{"compound": "W3Te2Br2", "space_group": "R3", "method": "r2SCAN+D4", "volume [Å³/atom]": 25.3}
{"compound": "LiYZrO4", "space_group": "P2/c", "method": "r²SCAN", "volume [Å³/atom]": 13.7}